Simulation summary

Formula; Symmetry; Case; Functional; Electron affinity (EA) [eV]
CaMgBi; I4/mmm; (100) surface, 4.5 Å slab; r²SCAN+SOC; 3.2